tantalum niobium cobalt boride TaNbCo4B4 (space group Cmmm) / PBEsol / theoretical band gap E_g: 0.00 eV